First-principles data

Crystal	System	Method	Remark	Result
orthorhombic (Pca2_1) Hf0.5Zr0.5O2(111) ferroelectric capacitor with Ru(0001) electrodes at zero bias	6 cation planes thick, ordered alloy, hcp Ru strained to fit the film, abrupt single-domain model, polarization counted from cubic fluorite, with Mo in place of all the outermost cations and 1 O added for each outermost cation at its top interface, polarized away from the top interface, at the interface that the polarization points away from	r2SCAN+rVV10	not checked against measurements; the film reconstructed here	areal density of contacts from the film's O to the electrode's Ru 19.9 per nm²; shortest length of contacts from the film's O to the electrode's Ru 1.92 Å; mean length of contacts from the film's O to the electrode's Ru 2.07 Å; areal density of contacts from the film's Mo to the electrode's Ru 2.2 per nm²; shortest length of contacts from the film's Mo to the electrode's Ru 3.53 Å; mean length of contacts from the film's Mo to the electrode's Ru 3.53 Å
a shorted capacitor of polar (Pca21) Hf0.5Zr0.5O2 (001) between O-ended RuO2(100) electrodes	8 cation planes thick, ordered alloy, rutile RuO2 strained to fit the film, abrupt single-domain model, polarization counted from cubic fluorite, with 1 O removed for each outermost cation at its top interface, polarized away from the top interface, at the interface that the polarization points toward	r2SCAN+rVV10	not checked against measurements; an electrode reconstructed; the film reconstructed here	areal density of contacts from the film's O to the electrode's Ru 7.6 per nm²; shortest length of contacts from the film's O to the electrode's Ru 1.87 Å; mean length of contacts from the film's O to the electrode's Ru 2.03 Å; areal density of contacts from the film's Zr to the electrode's O 6.3 per nm²; shortest length of contacts from the film's Zr to the electrode's O 2.01 Å; mean length of contacts from the film's Zr to the electrode's O 2.13 Å
monoclinic P21/c HfO2 (001) film sandwiched between short-circuited Ru(0001) electrodes	8 cation planes thick, clamped to the polar phase's lattice, twofold axis a along the polar phase's long axis, hcp Ru strained to fit the film, abrupt single-domain model, at the wider of its two interfaces	r2SCAN+rVV10	not checked against measurements; the electrode is strained by up to 6.4%	areal density of contacts from the film's O to the electrode's Ru 11.5 per nm²; shortest length of contacts from the film's O to the electrode's Ru 2.12 Å; mean length of contacts from the film's O to the electrode's Ru 2.21 Å; areal density of contacts from the film's Hf to the electrode's Ru 25.5 per nm²; shortest length of contacts from the film's Hf to the electrode's Ru 2.87 Å; mean length of contacts from the film's Hf to the electrode's Ru 3.28 Å